At the HSE06 level, a (10-10) slab of CoPt2 [P-62m, no. 189] (6.3 Å thin film) (remark: doubtful: it includes the strain energy of another functional's geometry) shows a surface energy of 1.35 J m⁻².
At the PBEsol level, Hf2ZrCo3 [P4/mmm, no. 123] shows a compression modulus of 154 GPa.
According to PBEsol, Nb_{Rh}^{0} in Nb2RhAu2 [Immm, no. 71] (35-atom supercell) has a density of electronic states g(E) within roughly 0.4 eV on either side of the Fermi level of 0.800 states/eV per atom.
According to r2SCAN+rVV10, Ga_{Pt} (next to 6 Se) in Pt4S4Se3Te [P3m1, no. 156] (sublattice concentration 1/12) has a density of electronic states g(E) within roughly 0.4 eV on either side of the Fermi level of 0.166 states/eV per atom.
According to EAM (force field), Fe2Co19Pd9 [P-62m, no. 189] (middle pair) has a pair interaction energy E_int (negative values indicate attraction) of 0.003 eV.
According to r2SCAN, V_{As}^{0} in CoNiAs [Pnma, no. 62] (24-site supercell, all Δμ = 0 relative to the elemental phases) (remark: doubtful: it includes the strain energy of another functional's geometry) has an energy of formation of 2.52 eV.
According to GFN1-xTB (tight binding), SnGe5Si2 [Amm2, no. 38] has a computed energy gap between occupied and unoccupied states of 0.000 eV.
At the PET-MAD-S 1.6 (machine-learned potential) level, C3Sn3Si2 [Cm, no. 8] shows a VRH shear modulus G of 75.30 GPa, a Young's modulus (Voigt–Reuss–Hill average) of 187.0 GPa, a highest Γ-point phonon frequency of the simulation cell of 705.6 cm-1, a Hill-averaged Poisson ratio of 0.242, a theoretical Vickers hardness (Hv, empirical model) of 11.37 GPa and a speed of sound (longitudinal, polycrystalline) of 6.299 km/s.
At the r2SCAN+rVV10 level, V_{Sc}^{0} in ScZnGaAl [Pmmm, no. 47] (32-site supercell, all Δμ = 0 relative to the elemental phases) shows an energy of formation of 2.95 eV.
At the HSE06 level, a (100)-oriented slab of CaRuSn (about 9 Å thick, orientation given in the ordered crystal's axes, with cadmium in place of the outermost calcium) (remark: doubtful: a label or description may not fit the structure that was computed) shows a vacuum work function of 4.31 eV.
According to PET-OMat-S (machine-learned potential), a neutral C interstitial in MnFe2Co2Ni7 [P-4m2] (48-atom cell, from the pure elements) has an energy of formation of 0.27 eV.
According to PBEsol, B_{Ga} (site 4 of 4) in Ga4Al3N7 [Cm, no. 8] (sublattice concentration 1/8) has a computed largest eigenvalue gap in the neighborhood of the Fermi level of 2.777 eV and a computed energy gap between occupied and unoccupied states of 2.777 eV.
At the HSE06 level, N_{i}^{0} in ZrTi2AgN [P4/mmm, no. 123] (30-atom supercell) shows a density of electronic states g(E) within roughly 0.4 eV on either side of the Fermi level of 0.437 states/eV per atom.
At the LDA level, a (001) slab of scheelite-type LiBiF4 (8.4 Å thin film) (remark: doubtful: it includes the strain energy of another functional's geometry) shows a surface energy of 0.95 J m⁻².
According to r2SCAN+SOC, Ir_{Rh} in Sc3Rh2In3 [P-62m, no. 189] (sublattice concentration 1/6) has a density of electronic states g(E) within roughly 0.4 eV on either side of the Fermi level of 0.570 states/eV per atom.
According to HSE06, V_{Al}^{0} (site 3 of 3) in WAl3 [Pmm2, no. 25] (in the aluminum-rich limit, using a cell of 32 atoms) (remark: doubtful: it includes the strain energy of another functional's geometry) has an energy of formation of 2.15 eV.